Formula  Symmetry  Case  Method  Calculated direct band gap [eV]
In2HfBr2I4  C2/m  -1.5% biaxial strain in the (100) plane  HSE12s  2.843